Calculated properties

[r2SCAN+D3(BJ)] SiCl4 in I-43m: electron effective mass = 0.78 m_e
[DFT (PBEsol)] CsCl-type TiAu (remark: doubtful): magnetic moment = 0.36 μB/atom
[r2SCAN+rVV10] triclinic C16H8F6O6S2 in P-1, at 1 GPa: calculated band gap = 2.03 eV
[optB88-vdW] rhombohedral Pd3Te8 in R-3, +0.8% uniaxial strain along [0001]: density of states within about 0.4 eV of the Fermi level = 0.539 states/eV per atom
[hybrid DFT (HSE06)] cubic SrPtF6 in Fm-3m: calculated band gap = 4.92 eV
[DFT (r2SCAN)] rhombohedral Y4N3 in R-3m, at 4 GPa: lattice constant a = 3.455 Å, lattice constant c = 34.12 Å, density = 5.617 g/cm³, mean distance to the nearest neighbour = 2.366 Å
[DFT-LDA] IrRu3 in Pm-3m: volume = 13.2 Å³/atom
[MACE-MPA-0 (machine-learned potential)] tetragonal BaPr2Sc2O7 in I4/mmm: lowest optical phonon at the zone centre (negative if imaginary) = -53.15 cm⁻¹
[hybrid DFT (HSE06)] Bi2TeO6 in Cmce: onset of strong absorption (10 per μm) = 3.657 eV, reflectance at 589 nm = 17.73 %, refractive index at 589 nm = 2.454, extinction coefficient at 589 nm = 0.000, refractive index at 193 nm = 2.705, extinction coefficient at 193 nm = 1.250
[PET-MAD-S 1.6 (machine-learned potential)] trigonal Zr3VC2P2 in P-3m1: formation energy = -1.12 eV/atom
[DFT-LDA] tetragonal Hf4ZrRh in P4/mmm, +0.5% uniaxial strain along [001]: calculated band gap = 0.00 eV
[r2SCAN+SOC] tetragonal Mg2Pt9Ru in P4/mmm: density of states within about 0.4 eV of the Fermi level = 0.890 states/eV per atom
[DFT (PBEsol)] Ga3Al2P4Sb in R3m: volume = 21.8 Å³/atom
[DFT-LDA] orthorhombic Ca2SiTe4 in Imma, Imma order with 46% unlike pairs (remark: doubtful: it includes the strain energy of another functional's geometry): formation energy = -0.73 eV/atom
[vdW-DF] NaLi2Ba3SbBi2 in Cm: electron effective mass = 0.27 m_e
[DFT (PBEsol)] CrAs2 in C2/m: volume = 14.8 Å³/atom
[DFT (PBEsol)] Al4W5 in I4/mmm (remark: doubtful: the cell is unstable against strain in DFT): elastic constant C11 = 172.2 GPa, elastic constant C12 = 263.9 GPa, elastic constant C13 = 168.4 GPa, elastic constant C33 = 287.7 GPa, elastic constant C44 = 134.5 GPa
[DFT (PBEsol)] rhombohedral MgLa2SiO6 in R-3 (remark: doubtful: two programs disagree under PBEsol): elastic Debye temperature = 495.4 K
[DFT (PBEsol)] rhombohedral Pb3CdSe2Te2 in R-3m, -1.5% biaxial strain in the (11-20) plane: volume = 28.7 Å³/atom
[DFT (PBEsol)] PdAuSn6 in R-3: formation energy = -0.18 eV/atom
[hybrid DFT (HSE06)] tetragonal VMoNi8 in P4/m, +0.8% uniaxial strain along [100]: volume = 11.0 Å³/atom
[DFT (PBEsol)] triclinic CuS2O7 in P-1, at 9 GPa (remark: doubtful: the cell isn't fully relaxed): volume = 11.3 Å³/atom
[DFT (r2SCAN)] CuAlF6 in P-3 (remark: doubtful): density = 3.955 g/cm³, mean distance to the nearest neighbour = 1.834 Å, lattice constant a = 4.820 Å, lattice constant c = 12.80 Å
[DFT (PBEsol)] Pb2CdSnS4 in R3m, on the lattice of Pb2CdSnSe4: hole mass (harmonic mean over directions) = 0.707 m_e
[DFT (PBEsol)] MgGeAl2In2O8 in Cm: volume = 11.4 Å³/atom
[SevenNet-0+D3(BJ) (machine-learned potential)] dimorphite (tetraarsenic trisulfide), +1% biaxial strain in the (001) plane, other dimensions held (remark: doubtful: it relaxed to a cell whose proportions differ from the given one's by over 8%): energy relative to the unstrained cell = 0.456 meV/atom, mean in-plane stress, positive in tension = 0.280 GPa
[DFT (r2SCAN)] tetragonal Y2HfIr3 in P4/mmm: bulk modulus = 160 GPa
[DFT (PBEsol)] monoclinic Ti2W5 in C2/m: volume = 15.6 Å³/atom
[DFT (PBEsol)] orthorhombic Co3CuAl4 in Pmmm: density of states within about 0.2 eV of the Fermi level = 0.547 states/eV per atom, spin polarisation near the Fermi level = -2.81 %, largest spin moment on one atom = 0.199 μB
[DFT (PBEsol)] tetragonal Rh3CuAl4 in P4/mmm: formation energy = -0.88 eV/atom
[DFT (r2SCAN)] monoclinic Rb2PbCd2Se4 in C2/m, at 2 GPa: median energy of the optical transitions = 4.907 eV
[rev-vdW-DF2] trigonal Mo2W2S7Te in P3m1, -0.8% uniaxial strain along [11-20] (remark: doubtful: two programs disagree under rev-vdW-DF2): electron effective mass = 0.71 m_e